DFT results

The (001) surface of AuBe (space group No. 198) (9.3 Å film) was studied in r²SCAN, where its average nearest-neighbor distance ⟨dNN⟩ equals 2.382 Å, its film thickness measured between the outermost atomic centers equals 7.683 Å and its closest atom–atom distance equals 2.315 Å.

The (11-20) surface of sodium ferrite (space group No. 166) (8.6 Å film) was studied in DFT-LDA, where its E_surf equals 1.41 J m-2.

Within SCAN, an As dopant on a S site (site 1 of 2) in molybdenum sulfide selenide (space group No. 164) (1 in 12) is found to have a calculated HOMO-LUMO gap of 0.000 eV.

The (001) surface of body-centered cubic potassium (7.8 Å film) was studied in DFT-LDA (remark: doubtful: it includes the strain energy of another functional's geometry), where its E_surf equals 0.14 J m-2. Experiment gives K (bcc, Im-3m) a mean surface energy of 0.149 J/m².

Pb substituting for Ge in a sheet of GeSe (1 in 16) was studied in revPBE (remark: doubtful: it includes the strain energy of another functional's geometry), where its substitution energy E_sub equals -0.52 eV.

Within GGA-PBE, the (010) surface of Fe5Ni (space group No. 65) (12.1 Å film) is found to have a work function Φ of 4.73 eV.

Within DFT-LDA, the (100) surface of TiO2(B) (space group C2/m) (17.6 Å film) (remark: doubtful: it includes the strain energy of another functional's geometry) is found to have an E_surf of 0.99 J m-2. When TiO2 (rutile, P42/mnm) is measured, the mean surface energy is 2.2 J/m² (calorimetry).

A neutral Ni vacancy defect (6-fold site) in Ni5Ti (space group No. 216) (24-atom cell) was studied in DFT-LDA, where its average nearest-neighbor outward relaxation at the defect site equals -0.137 Å and its maximum atomic displacement in the host lattice equals 0.179 Å.

A Pb dopant on an In site (site 2 of 2) in ordered In0.4Ga0.6As (space group No. 8) (1 in 6) was studied in r²SCAN, where its calculated HOMO-LUMO gap equals 0.000 eV.

Within MACE-MPA-0 (machine-learned potential), ordered Ta0.5Nb0.5As0.5P0.5 (space group No. 25) is found to have a formation energy of -0.74 eV per atom.

CLi (space group No. 71) was studied in r²SCAN, where its average ε∞ equals 3.138 and its direction-averaged n(0) equals 1.772.

A neutral Se vacancy (next to 2 Bi and 1 Sc) in a sheet of ScBiSSeTe (20-atom cell) was studied in GGA-PBEsol, where its calculated HOMO-LUMO gap equals 0.125 eV.